Computed values

Ni$_{6}$ZnCdO$_{14}$ [R3] / DFT-r2SCAN / energy of mixing ΔE$_{mix}$ (reference states: Ni$_{3}$ZnO$_{7}$ and Ni$_{3}$CdO$_{7}$, both in space group R-3) 15.33 meV atom⁻¹